Calculated properties

- orthorhombic Mg3AsBi [Cmme]: DFT (PBE) volumetric mass density 4.338 g/cc, mean nearest-neighbour distance 2.734 Å, unit-cell parameter a 8.422 Å, b lattice parameter 9.896 Å, lattice parameter c 6.555 Å, ⟨dNN⟩ (Mg site, 2-fold coordination) 2.677 Å
- rhombohedral InScB2S6 [R-3]: DFT (r2SCAN) volumetric mass density 3.194 g/cc, mean nearest-neighbour distance 1.970 Å, unit-cell parameter a 5.992 Å, lattice parameter c 18.75 Å, ⟨dNN⟩ (In site, 6-fold coordination) 2.642 Å
- tetragonal Ga3PAs2 [I-4m2]: DFT (PBE) volumetric mass density 4.749 g/cc, mean nearest-neighbour distance 2.443 Å, unit-cell parameter a 4.009 Å, lattice parameter c 16.97 Å, ⟨dNN⟩ (Ga site, 4-fold coordination) 2.453 Å
- Pt5InAs [P4/mmm]: DFT (PBE) volumetric mass density 16.42 g/cc, mean nearest-neighbour distance 2.636 Å, unit-cell parameter a 4.058 Å, lattice parameter c 7.155 Å, ⟨dNN⟩ (As site, 8-fold coordination) 2.543 Å [experimental value: a = 3.997, c = 7.055 Å (tetragonal)]
- In4AlAsSb4 [R3m]: DFT (PBE) volumetric mass density 5.151 g/cc, mean nearest-neighbour distance 2.760 Å, unit-cell parameter a 4.571 Å, lattice parameter c 56.02 Å, ⟨dNN⟩ (Al site, 4-fold coordination) 2.746 Å
- tetragonal RbNaNiF4 [I4mm]: DFT (PBEsol) volumetric mass density 3.846 g/cc, mean nearest-neighbour distance 2.145 Å, unit-cell parameter a 3.992 Å, lattice parameter c 13.18 Å, ⟨dNN⟩ (Rb site, 9-fold coordination) 2.845 Å
- hexagonal CaCdAsCl [P-6m2]: DFT (PBEsol) volumetric mass density 3.908 g/cc, mean nearest-neighbour distance 2.680 Å, unit-cell parameter a 4.641 Å, lattice parameter c 5.988 Å, ⟨dNN⟩ (Ca site, 5-fold coordination) 2.805 Å
- W2SeTe3 [Imm2], Imm2 order with 29% unlike pairs: rev-vdW-DF2 volumetric mass density 9.447 g/cc, mean nearest-neighbour distance 2.672 Å, unit-cell parameter a 3.477 Å, b lattice parameter 27.86 Å, lattice parameter c 6.019 Å
- orthorhombic H2Mg2SiO5 [Imm2]: DFT (r2SCAN) volumetric mass density 2.291 g/cc, mean nearest-neighbour distance 1.460 Å, unit-cell parameter a 8.470 Å, b lattice parameter 10.73 Å, lattice parameter c 5.065 Å, ⟨dNN⟩ (Mg site, 4-fold coordination) 1.953 Å
- BaCaTi2O6 [Pmm2]: DFT (PBEsol) volumetric mass density 5.040 g/cc, mean nearest-neighbour distance 2.024 Å, unit-cell parameter a 3.886 Å, b lattice parameter 5.568 Å, lattice parameter c 5.620 Å, ⟨dNN⟩ (Ca site, 12-fold coordination) 2.772 Å
- wurtzite AlN [P63mc]: DFT (PBE) volumetric mass density 3.201 g/cc, mean nearest-neighbour distance 1.902 Å, unit-cell parameter a 3.129 Å, lattice parameter c 5.016 Å, minimum nearest-neighbour distance for Al 1.902 Å [experimental value: density = 3.255 g/cm³ (ceramic, 98-99.8% purity), a = 3.112 Å (wurtzite)]
- triclinic Ge3Se2S4 [P-1]: r²SCAN+D3(BJ) volumetric mass density 4.483 g/cc, mean nearest-neighbour distance 2.421 Å, unit-cell parameter a 6.005 Å, b lattice parameter 6.006 Å, lattice parameter c 6.895 Å, ⟨dNN⟩ (Ge site, 6-fold coordination) 2.452 Å